DFT results

Crystal, Space group, System, Functional, Remark, Result
Al₄TaTi₃, "C2/m, No. 12", "neutral interstitial hydrogen atom (Hᵢ), cell size N_atoms = 32", r²SCAN+SOC, -, density of states N(E) averaged over approximately E_F ± 0.4 eV 0.642 states/eV per atom
Al₄CuAg₃La₂, "P-4m2, No. 115", "substitutional gallium impurity at the aluminum site (Ga_Al) (site 2 of 3), Ga doping level: 5%", HSE06 hybrid DFT, -, density of states N(E) averaged over approximately E_F ± 0.4 eV 0.511 states/eV per atom
Cr3Si-type Mo₃Si, -, -, AM05, -, density of states N(E) averaged over approximately E_F ± 0.4 eV 0.480 states/eV per atom
Cu3Au-type Pt₃Ti, -, "substitutional zirconium impurity at the titanium site (Zr_Ti), Zr doping level: 12.5%", HISS, -, density of states N(E) averaged over approximately E_F ± 0.4 eV 0.268 states/eV per atom
NbHf₂TiO₈, "Cmmm, No. 65", -, DFT (PBEsol), "doubtful: the moment doesn't fit the electron count, so bands are partly filled on this k-mesh", density of states N(E) averaged over approximately E_F ± 0.4 eV 0.441 states/eV per atom; spin polarisation in the vicinity of the Fermi level 39.37 %; maximum local spin moment 0.361 μ_B
CoNb₃Hf₃Sb₂, "P-62m, No. 189", -, optB88-vdW, -, density of states N(E) averaged over approximately E_F ± 0.4 eV 0.660 states/eV per atom
SnHfS₂Te₂, "Cm, No. 8", "substitutional selenium impurity at the tellurium site (Se_Te) (site 3 of 3), 1 in every 12 substituted", HSE06 hybrid DFT, -, density of states N(E) averaged over approximately E_F ± 0.4 eV 0.180 states/eV per atom
Ag₆NbTa₂, "R-3m, No. 166", -, HSE06 hybrid DFT, -, "density of states N(E) averaged over approximately E_F ± 0.4 eV 0.246 states/eV per atom; E_mix (ref. NbAg₂ and TaAg₂, both P6/mmm) -0.921 meV/atom"
Y2Ir3AuSi4, C222, "As substituting for Si (site 2 of 3), 1 in 12", r2SCAN meta-GGA, -, density of states N(E) averaged over approximately E_F ± 0.4 eV 0.461 states/eV per atom
Mo₄C₃Si, "Pmm2, No. 25", -, DFT (PBEsol), -, density of states N(E) averaged over approximately E_F ± 0.4 eV 0.360 states/eV per atom
Pt₅SSe₈Te, "P3m1, No. 156", "neutral platinum vacancy (V_Pt) (site 5 of 5), cell size N_atoms = 45", rev-vdW-DF2, -, density of states N(E) averaged over approximately E_F ± 0.4 eV 0.302 states/eV per atom
GaZnAg₂Sc₄, "R-3m, No. 166", "substitutional tantalum impurity at the scandium site (Ta_Sc) (next to 4 Ag, 3 Ga and 1 Zn), 1 in every 16 substituted", r2SCAN meta-GGA, -, density of states N(E) averaged over approximately E_F ± 0.4 eV 0.771 states/eV per atom